Computed values

1. B2 CaCd: DFT (r2SCAN) formation energy -0.4 eV per atom
2. KPbRhCl₆ (space group P-31c, No. 163): r2SCAN+rVV10 formation energy -1.4 eV per atom
3. CrF₃ (space group P4/mbm, No. 127): r2SCAN+U formation energy -3.0 eV per atom [experimental value: CrF3 (R-3c): formation enthalpy = -1174 kJ/mol, or -3.042 eV/atom (298 K)]
4. NaGaTa(PO4)3 (space group R3c): DFT (r2SCAN) formation energy -2.5 eV per atom